DFT results

Crystal	Theory	Result
monoclinic TaTe2(20-1)/hexagonal V2AlC(0001)	r2SCAN+rVV10	interface separation energy 2.07 J/m^2; shortest film–substrate distance 2.58 angstrom; work function difference (TaTe2 minus V2AlC) -0.0142 eV
I4/mmm Ba2ZnN2(001) on Fm-3m SrS(100)	r2SCAN+rVV10	interface separation energy 1.19 J/m^2; shortest film–substrate distance 2.70 angstrom; dipole potential step across the interface -2.41 eV
cubic Sc2O3(110)/cubic Na2Se(110)	r2SCAN+rVV10	interface separation energy 1.02 J/m^2; shortest film–substrate distance 2.30 angstrom; dipole potential step across the interface -0.506 eV
rhombohedral NaTlO2(10-14)/tetragonal SnO2(110)	r2SCAN+rVV10	interface separation energy 1.53 J/m^2; shortest film–substrate distance 2.07 angstrom; dipole potential step across the interface -2.26 eV